[transition-state theory on r2SCAN+rVV10] a-Al2O3 with a surface OH coverage of 7.2 per nm², reaction O-H* + MoO2Cl2 → O-MoO2Cl* + HCl at a full inhibitor layer of acetylacetone (enol) (bound by Hacac + OH* → C5H7O2* + H2O; 3.6 per nm²), 1.11 nm² periodic slab, gas held at 10 Pa (remark: not checked against measurements; one patch of a glass that a learned potential made; the slab has a lower form; with estimated vibrations): base-10 logarithm of the per-site net rate in s⁻¹ at 250 °C, assuming no competing reactions = -7.6, base-10 logarithm of the per-site net rate in s⁻¹ at 400 °C, assuming no competing reactions = -6.0, base-10 logarithm of the per-site net rate in s⁻¹ at 550 °C, assuming no competing reactions = -5.0
[LAK with a full core hole on r2SCAN geometries] amorphous InGaZnO4 (a-InGaZnO4), O atom (neighbours Ga at 1.84 Å (which has 4 O), In at 2.11 Å (5 O), In at 2.14 Å (5 O)), quenched, defect-free, sample ID 3, 1 eV broadening applied, energy calibrant: measured ZnO peak (remark: such values missed their lab check; a learned potential made the glass): O K-edge absorption threshold (taken at a cross-section of 0.25 Mb) = 531.45 eV, center of mass of the O K-edge XAS spectrum between 528 and 548 eV = 538.52 eV, O K-edge XAS peak position (1st of 3 peaks) = 533.0 eV, energy position of oxygen K-edge XANES peak 2 of 3 = 537.2 eV, O K-edge XANES peak position (peak 3 of 3) = 543.8 eV
[RPBE] V_O defect in the interface region of a-SiO2 on a-InGaZnO4, 3.1 Å into the amorphous InGaZnO4 from interface 2, total charge 0, reaction: the O vacancy + H2 → 2 H on its cations (remark: one path at one site in one model; an end point may not be fully relaxed; the path dips below its start; the reactants have a lower arrangement; not checked against measurements): relative energy of the initial state (zero: separated neutral site and H2 gas molecule) = 1.57 eV
[PBEsol ΔSCF on r2SCAN+rVV10 geometries] bare (111)-oriented rhodium surface, C atom (bonded to H and 2 C, and to Rh of the surface; one of 2 alike) of intact adsorbed MgCp2, θ = 1.01 nm⁻² (remark: its lab check passed, but had no case like this; partly dissociated, with a bond stretched by over 18%; at best metastable, as a reacted form is lower): C 1s binding energy (referenced to the Fermi level, calibrated to one measured line) = 284.05 eV
[r2SCAN meta-GGA] Al-terminated theta-CuAl2(110) joined to Al2-terminated theta-CuAl2(110) through 3.3 × 10¹⁴ atoms cm⁻² of carbon, listed in order from bottom to top, close-packed rows aligned in plane (remark: an idealized interface): Q_Bader/A of the C = -9.9 e/nm²
[HSE06 hybrid DFT] hexagonal lanthana, point defect C_O, lowest-energy structure taken separately for each charge (remark: the supercell may bias an open shell's anisotropy; not checked against measurements): hydrostatic strain-induced shift in formation energy for charge state q = -1 at ΔV/V = -1.5%, with E_F at the valence band maximum = 96 meV, hydrostatic strain-induced shift in formation energy for charge state q = -1 at ΔV/V = +1.5%, with E_F at the valence band maximum = -93 meV, change in defect formation energy at -2% biaxial strain in the (001) plane for charge state -1, with the Fermi level at the VBM = 43 meV, change in defect formation energy at +2% biaxial strain in the (001) plane for charge state -1, with the Fermi level at the VBM = -168 meV, strain-induced shift in formation energy for the lowest-energy defect orientation, uniaxial stress along [100], -1% strain, q = -1, E_F = E_VBM = -27 meV, strain-induced shift in formation energy for the lowest-energy defect orientation, uniaxial stress along [100], +1% strain, q = -1, E_F = E_VBM = -24 meV
[r2SCAN+rVV10] a-Si3N4 slab terminated by NH2 (4.3 nm⁻²) and NH (4.3 nm⁻²), reaction [CO2]H* + RuO4 → [CO2]ORuO2(OH)* at a full inhibitor layer of HCOOH (bound by HCOOH + NH2* → CHO2* + NH3; 4.3 per nm²), lateral cell area: 1.16 nm² (remark: one patch of a glass that a learned potential made; the slab has a lower form): TS bond length of the reacting H–O pair = 1.29 Å, TS bond length of the reacting C–O pair = 2.11 Å, TS bond length of the reacting C–H pair = 1.27 Å
[CCSD(T)//ωB97X-D3(BJ)] homogeneous gas reaction RuO4 + H2O → RuO3(OH)2 (addition route) (remark: not checked against measurements; a species has a lower, rearranged form): reaction enthalpy ΔH_r (298 K) = 105.3 kJ/mol
[rev-vdW-DF2] CHCHC on the Al-terminated (100) surface of RuAl: q_Bader(ads) = -2.51 e, ΔΦ (after minus before adsorption) at one adsorbate per 1.07 nm² = 0.29 eV, highest harmonic wavenumber of the adsorbate = 2960 cm-1
[ωB97M-V//ωB97X-D3(BJ)] gas-phase dissociation Nb(NMe2)3⁻ → Nb(NMe2)2⁻ + NMe2 (remark: not checked against measurements; a ground state's spin is unsure): dissociation energy D_0 = 3.24 eV
[r2SCAN on HSE06 geometries] 4H-silicon carbide, Ge_Si-V_C pair, 4H polytype, charge +1, spin 1/2, on the hexagonal site of Si and the quasi-cubic site of C, about Cs symmetry, nucleus: Si with 4 C at 1.87 to 1.88 Å, 3.07 Å from the atom with the most spin: N↑ − N↓ in the atom's Voronoi cell = 0.006 electrons
[PBEsol ΔSCF on r2SCAN+rVV10 geometries] Ru(0001)-(2×2) with 0.25 ML of O in hcp sites, surface Ru atom (bonded to 9 Ru, and to C of the adsorbate; 1.1 Å below the adsorbate-free surface's top heavy atom) beside reacted CF (split into CO (with O from the slab, on Ru) and F (on Ru)), θ = 0.99 nm⁻² (remark: its lab check passed, but had no case like this; other products may be lower): Ru 3d5/2 binding energy (referenced to the Fermi level, calibrated to one measured line) = 279.83 eV, Ru 3d5/2 core-level shift with respect to the substrate line = -0.17 eV
[CCSD(T)//PBE0-D3(BJ)] gas-phase reaction InMe3(NHMe2) → InMe3 + HNMe2: bond dissociation enthalpy at 298 K = 81.9 kJ/mol
[r2SCAN+rVV10] W (110), bare, reaction [S]* + Mo(C6H6)2 → [S]Mo(C6H6)* + C6H6 at a full inhibitor layer of butanethiol (bound by BuSH → C4H9* + S* + ½ H2; 2.7 per nm²), lateral cell area: 1.48 nm² (remark: not checked against measurements; an unconfirmed saddle): activation barrier relative to the adsorbed state = 2.52 eV
[PBEsol ΔSCF on r2SCAN+rVV10 geometries] bare (0001)-oriented cobalt surface, C atom (in C4H4S; bonded to H and 2 C, and to Co of the surface; C-C 1.41 to 1.45 Å, C-surface Co 2.06 Å) of reacted thiophene (rearranged), θ = 1.19 nm⁻² (remark: its lab check passed, but had no case like this; other products may be lower): C 1s binding energy (referenced to the Fermi level, calibrated to one measured line) = 284.21 eV
[transition-state theory on HSE06-D3(BJ)//r2SCAN+rVV10] a-SiO2 with a surface OH coverage of 4.1 per nm², reaction O-H* + MoO2Cl2 → O-MoO2Cl* + HCl at a full inhibitor layer of ethanol (bound by EtOH + OH* → C2H5O* + H2O; 3.4 per nm²), less one molecule per cell,, 1.45 nm² periodic slab, gas held at 10 Pa (remark: not checked against measurements; one patch of a glass that a learned potential made; the slab has a lower form; with estimated vibrations): base-10 logarithm of the per-site net rate in s⁻¹ at 250 °C, assuming no competing reactions = 0.0, base-10 logarithm of the per-site net rate in s⁻¹ at 400 °C, assuming no competing reactions = -0.1, base-10 logarithm of the per-site net rate in s⁻¹ at 550 °C, assuming no competing reactions = -0.1
[r2SCAN meta-GGA] additional rhodium atom in the amorphous TiB2 matrix, starting positions at the largest voids, after relaxation, mean over sites (remark: this method missed its lab check; a learned potential made the glass; the glass settled further at some sites; single hops understate the barrier to diffusion): migration barrier of the lowest-energy single hop, relative to its starting site = 2.04 eV, E_sol(TS) of the lowest-barrier hop, ref. bulk Rh = 0.95 eV
[PBEsol ΔSCF on r2SCAN+rVV10 geometries] clean NiAl(110) surface, surface Al atom (bonded to 6 Ni and 4 Al, and to O of the adsorbate; 0.1 Å above the adsorbate-free surface's top heavy atom; one of 2 alike) beside intact adsorbed O3, θ = 1.08 nm⁻² (remark: its lab check passed, but had no case like this; its calibration, in a metal, may not carry over; at best metastable, as a reacted form is lower): Al 2p3/2 binding energy (referenced to the Fermi level, calibrated to one measured line) = 72.81 eV
[HSE06-D3//r2SCAN+rVV10] HBr adsorbed on the clean m-HfO2(001) surface, coverage 0.95 per nm², reacted: split into Br (on Hf) and H (on O), 1 Br-H bond opened (remark: not checked against measurements; the surface is metastable, as it has a lower form): E_ads for reactive adsorption from the gas phase (negative if exothermic) = -3.25 eV
[transition-state theory on rev-vdW-DF2//r2SCAN+rVV10] Si(001)-(2×1)-H surface, reaction SnCl4(g) + H* → SnCl3* + HCl(g) (exchange with a surface group; the two bonds swap partners) at a surface Ge atom next to Si, 2.36 nm² slab cell (remark: not checked against measurements; a lower path may exist): lg(r/s⁻¹) per free surface site, gas → TS, 1 Torr, 400 °C = -3.7, lg(r/s⁻¹) per free surface site, gas → TS, 1 Torr, 600 °C = -2.3, lg(r/s⁻¹) per free surface site, gas → TS, 1 Torr, 800 °C = -1.3, lg(r/s⁻¹) per free surface site, gas → TS, 1 Torr, 1000 °C = -0.7, log k (base 10, s⁻¹) referenced to the adsorbed state, T = 400 °C = 5.2, log k (base 10, s⁻¹) referenced to the adsorbed state, T = 600 °C = 7.0
[r2SCAN+rVV10] tetragonal (P42/nmc) HfO2 with Y on 6.25% of the cation sites and Nb on 6.25% of the cation sites, stress-free, one quasi-random Hf28Y2Nb2O64 cell: effective coordination number of yttrium = 7.6, average bond distance of Y to its bonded neighbors = 2.305 Å, effective coordination number of hafnium = 6.6, average bond distance of Hf to its bonded neighbors = 2.135 Å, effective coordination number of niobium = 4.5, average bond distance of Nb to its bonded neighbors = 1.928 Å
[DFT (PBEsol)] Pt_3 cluster on a 1T-SnS2 monolayer, minimum-energy geometry found, adsorbate–surface reaction allowed (remark: the same calculation in r2SCAN+rVV10 missed its lab check; it reacts with the surface, and a lower structure may well be missing): binding energy per atom relative to isolated adatoms (positive = bound) = 0.63 eV, energy per atom relative to the bulk metal = 0.19 eV
[DFT (PBEsol)] H at the Cu/rock-salt TaN coincidence interface (Cu(111) ∥ TaN(111), Ta-terminated), one solute atom per 0.72 nm², with TaN strained -2.3% and -2.3% to fit a 13:9 surface-cell match at 13.9° rotation (remark: the same calculation in r2SCAN missed its lab check; an idealized interface, with no sites tried inside the TaN; the partner has distorted; the conductor would break within itself first): change in Griffith work of interfacial separation per solute atom (Rice-Wang, negative if embrittling), solute on the TaN fracture surface = -1.14 eV
[LAK on r2SCAN geometries] heavily germanium-doped GaAs (F-43m, 1.4×10²¹ dopant atoms/cm³ on 6.25% of the gallium sites), regularly spaced neutral dopants, constrained to the pristine r2SCAN cell, no SO coupling (remark: not checked against measurements): ratio of free-electron concentration to dopant concentration = 1
[r2SCAN meta-GGA] non-crystalline In–Ga–Zn oxide with [In]:[Ga]:[Zn] = 2:3:1, Zn atom (bonded to 4 O; 3.42 Å from the defect) at an O vacancy (charge 0; the missing O was bonded to 1 In, 1 Ga and 1 Zn; nearest metals Ga at 1.4 Å, Zn at 2.0 Å, In at 2.0 Å, In at 3.3 Å and Zn at 3.4 Å) (remark: such values missed their lab check; a learned potential made the glass): electric quadrupole interaction constant C_Q(⁶⁷Zn) = 25.9 MHz, electric field gradient asymmetry parameter = 0.12
[DFT (PBEsol)] Y3Rh2Si3 (No. 63), structure optimized with r2SCAN, axes chosen so that c > b > a: ballistic conductance per unit area across the (001) plane = 0.222 ×10¹⁵ S/m², ballistic conductance per unit area across the (100) plane = 0.327 ×10¹⁵ S/m², ballistic conductance per unit area across the (010) plane = 0.255 ×10¹⁵ S/m², ballistic conductance per unit area across the (110) plane = 0.321 ×10¹⁵ S/m², ballistic conductance per unit area across the (101) plane = 0.328 ×10¹⁵ S/m², ballistic conductance per unit area across the (011) plane = 0.256 ×10¹⁵ S/m²
[HSE06 hybrid DFT] monoclinic zirconium dioxide, point defect V_O, charge -1, spin 1/2, on the O site with 4 Zr at a mean 2.21 Å, about C1 symmetry, nucleus: Zr with 7 O at 2.05 to 2.29 Å, 5.81 Å from the atom with the most spin (remark: hardly checked against measurements for such a metal; the orbital term is left out, and may be large; the isotropic part lacks core polarization): Zr-91 spin-dipolar hyperfine constant A_dip (A∥ = A_iso + 2A_dip) = 0.58 MHz
[PBE0-D3(BJ)//ωB97X-D3(BJ)] gaseous ScCp3, name: tris(cyclopentadienyl)scandium (remark: not checked against measurements): VIE = 6.64 eV, adiabatic ionization potential = 6.52 eV, EA_v = 0.33 eV, electron affinity (adiabatic) = 0.60 eV, first VDE of the corresponding monoanion = 0.61 eV
[LAK on r2SCAN geometries] Ge-doped GaN (P63mc, 2.78% of Ga sites substituted, 1.2×10²¹ cm⁻³), regularly spaced neutral dopants, constrained to the pristine r2SCAN cell, no SO coupling (remark: not checked against measurements): Fermi level referenced to the CBM in the charged, jellium-compensated undoped cell with as many conduction electrons = 1.304 eV
[r2SCAN+rVV10] bare Si(100), with buckled dimers (p(2×2)), C atom (bonded to 3 H and N; one of 3 alike) of intact adsorbed NMe3, coverage 0.85 per nm²: length of the C–H bond = 1.09 Å, length of the C–N bond = 1.49 Å, height z (z = 0 at the top heavy atom of the adsorbate-free surface) = 2.3 Å
[r2SCAN+rVV10 on rescaled rev-vdW-DF2 geometries] Pt in place of one Co atom 0.9 Å below the Co/Si-terminated CoSi(100) surface (remark: the same calculation in rev-vdW-DF2 missed its lab check on pure metals; the slab may have a lower magnetic state; the clean slab may be magnetic): Pt-on-Co substitutional formation energy E_form with chemical potentials from the elemental solids (Co ferromagnetic) = -0.31 eV
[r2SCAN on HSE06 geometries] anatase titania, point defect Fe_Ti, charge +2, spin 2, about Cs symmetry, nucleus: Ti with 6 O at 1.89 to 2.03 Å, 3.02 Å from the atom with the most spin (remark: a lower, rearranged state exists): N↑ − N↓ in the atom's Voronoi cell = 0.005 electrons